Simulation summary

Formula & Space group & Case & Method & Remark & Result \\
\hline
ordered Rb$_{0.5}$Li$_{0.5}$Cl & Cmcm, no. 63 & (100)-oriented surface, t$_{film}$ = 10.2 Å & DFT-r2SCAN & - & conduction band minimum below the vacuum level 1.12 eV \\
ordered Mn$_2$Ga$_{0.5}$Al$_{2.5}$ & C2/m, no. 12 & (010)-oriented surface, t$_{film}$ = 7.9 Å & DFT-PBEsol & - & surface energy per unit area 1.91 J/m2 \\
ordered In$_{0.5}$Ga$_{0.5}$MnO$_3$ & R3, no. 146 & neutral In monovacancy (V$_{In}$), 40-atom supercell, referenced to the pure elements & r2SCAN+rVV10 & doubtful: it includes the strain energy of another functional's geometry & E$_f$ 3.92 eV \\
ZrReS$_4$ & C2/m, no. 12 & two-dimensional crystal, 2L & DFT-HSE06 & doubtful: the cells may differ in a second way, such as a distortion that only some of them made, so their differences needn't come from the stated change & calculated E$_{gap}$ 0.33 eV \\
CsK$_2$Au$_2$ & Cmc2$_1$, no. 36 & - & PET-MAD-S 1.6 (machine-learned potential) & without LO-TO splitting & top zone-centre optical mode 134 1/cm \\
PdAu$_4$Ag$_4$ & I4/mmm, no. 139 & (110)-oriented surface, t$_{film}$ = 12.2 Å & AM05 & doubtful: it includes the strain energy of another functional's geometry & surface energy per unit area 1.30 J/m2 \\
Ta$_5$W$_2$ & R$\bar{3}$m, no. 166 & (0001)-oriented surface, t$_{film}$ = 13.0 Å & DFT-HSE06 & - & workfunction 3.70 eV \\
Cs$_2$Mn$_3$Te$_4$ & Ibam, no. 72 & substitutional As impurity at the Te site (As$_{Te}$), substituted fraction x = 1/16 & PET-OMat-S (machine-learned potential) & not the ground state & energy of substitution 0.98 eV \\
Mg$_3$Y$_3$Au$_2$Ga & P$\bar{6}$2m, no. 189 & - & DFT-PBEsol & - & softest optical mode frequency at q = 0 (negative if unstable) 77.43 1/cm \\
Pb3SeTe2 & P4/nmm & (001) surface, 18.8 Å film & DFT-HSE06 & - & conduction band minimum below the vacuum level 3.59 eV \\
Ti$_4$CoGe$_3$ & I4/mcm, no. 140 & (101)-oriented surface, t$_{film}$ = 4.4 Å & DFT-r2SCAN & - & workfunction 4.23 eV \\
half-Heusler VRuSb & F-43m & (110) surface, 12.7 Å film & DFT (LDA) & doubtful: the gap is so narrow that the bands may be crossed or inverted & calculated E$_{gap}$ 0.02 eV \\